Computed values

AlZr in P4/nmm, on the lattice of MgZr / DFT-r2SCAN (remark: doubtful: two programs disagree under PBEsol) / mean distance from the Al site to its 12 nearest neighbours: 3.028 Å